DFT results

AgKTe in P4/nmm
functional: PET-OMAD-S (machine-learned potential)
formation energy: -0.59 eV/atom

GeSi3 in P2/m
functional: revPBE
formation energy: 0.03 eV/atom

ScInN2 in R-3m
functional: DFT-PBE
formation energy: -0.77 eV/atom

Hf2SnSiO8 in Pm
functional: DFT-PBE
remark: doubtful: it includes the strain energy of another functional's geometry
formation energy: -2.74 eV/atom

monoclinic InSe in C2/m, sheet, 1 layer
functional: PET-MAD-S 1.6+D3(BJ) (machine-learned potential)
formation energy: -0.51 eV/atom

MoW₂Si₆ in C2/m
functional: SevenNet-l3i5 (machine-learned potential)
formation energy: -0.41 eV/atom

ordered Al₀.₂In₀.₆Ga₀.₂P₀.₆As₀.₄ in Pm
functional: DFT-PBEsol
formation energy: -0.26 eV/atom

corundum-type titanium sesquioxide
functional: r2SCAN+rVV10
remark: doubtful: it includes the strain energy of another functional's geometry
formation energy: -3.26 eV/atom
expt.: formation enthalpy -1520.9 kJ/mol, or -3.1526 eV/atom (β, 298 K)

ordered BiSbSe₀.₅Te₂.₅ in Pm, freestanding sheet, 1 layer
functional: SevenNet-l3i5+D3(BJ) (machine-learned potential)
formation energy: -0.13 eV/atom

ordered Mg₀.₅Zn₀.₅SiO₃ in I222
functional: r2SCAN+D3(BJ)-ATM
formation energy: -2.74 eV/atom

TiNb2Al9 in C2/m
functional: DFT (LDA)
formation energy: -0.43 eV/atom

Ga₂AlF₉ in P3̄m1
functional: DFT-r2SCAN
remark: doubtful: it includes the strain energy of another functional's geometry
formation energy: -3.15 eV/atom